Q: What does r2SCAN give for Hg3O4S (space group P1, triclinic) (treated as non-magnetic)?
A: The crystallographic density Dx is 7.55 g/cm3 and the crystal binding energy relative to isolated atoms is 2.85 eV/atom.